First-principles data

[PET-OMat-S (machine-learned potential)] orthorhombic yttrium orthoaluminate (Imma), under 2 GPa pressure: enthalpy relative to the R-3c structure = -1.75 meV/atom